Computed values

We ran r²SCAN+D3(BJ) on MgSiSe3 (R-3) and found that its formation energy from the elements is -0.74 eV/atom.

When cubic sodium orthovanadate (P4̄3m, cubic) is calculated with LAK (remark: doubtful), the orientationally averaged effective hole mass (harmonic average) is 6.807 m₀.

We ran r2SCAN meta-GGA on tetragonal CdZn₂STe₂ (I4̄m2, tetragonal) and found that its mean atomic volume is 27.3 Å^3/atom.

When rhombohedral SrAgZnGa (R3m, rhombohedral) is calculated with r2SCAN meta-GGA, the phonon contribution to the basal-plane electrical resistivity at room temperature is 22.20 micro-ohm cm, the phonon-limited resistivity along the c axis at room temperature is 97.14 micro-ohm cm, the electron-phonon coupling strength λ is 0.627 and the 300 K electron mean free path is 5.491 nm.